1. gaseous Mg(nPr)2: PBE0-D3(BJ) Mg-C bond length (central atom to ligand) 2.107 angstrom, q_IAO of the central Mg 1.34 e, QTAIM atomic charge q(Mg) at the central atom 1.53 e
2. gaseous Mg(CF3)Cl⁻, doublet, anion of: chloro(trifluoromethyl)magnesium: ωB97X-D3(BJ) distance between Mg and C 2.225 angstrom, distance between Mg and Cl 2.298 angstrom, ∠C–Mg–Cl 114 degrees
3. gaseous MgCp(NCO): PBE0-D3(BJ) Mg-C bond length (central atom to ligand) 2.290 angstrom, Mg-N bond length (central atom to ligand) 1.881 angstrom, q_IAO of the central Mg 1.73 e, QTAIM atomic charge q(Mg) at the central atom 1.72 e
4. gaseous MgMeCl, name: chloro(methyl)magnesium: ωB97X-D3(BJ) distance between Mg and C 2.066 angstrom, distance between Mg and Cl 2.191 angstrom, ∠C–Mg–Cl 180 degrees
5. gaseous Mg(tBu)Cl⁺, doublet, cation of: (tert-butyl)chloromagnesium: ωB97X-D3(BJ) Mg–C distance (center to ligand) 2.202 angstrom, distance between Mg and Cl 2.127 angstrom, ∠C–Mg–Cl 175 degrees